Q: What does r2SCAN+rVV10 give for the reaction CH3* → CH2* + H* (decomposition of an adsorbed fragment; the group's H moves to a surface Si atom that is two bonds from its site) at the two atoms of one dimer (Si-CH3 and Si-H) on otherwise adsorbate-free Si0.5Ge0.5(001) 2×1 surface, epitaxially strained to Si (−2.0%) (surface supercell of 2.36 nm²) (remark: one random arrangement of the alloy; the reference surface relaxed to a lower form)?
A: The d(H–Si) at the TS (bond formed) is 1.64 Å, the transition-state interatomic distance of the C–H bond broken in the reaction is 1.73 Å and the minimum possible magnitude of the imaginary frequency at the saddle point is 1273 1/cm.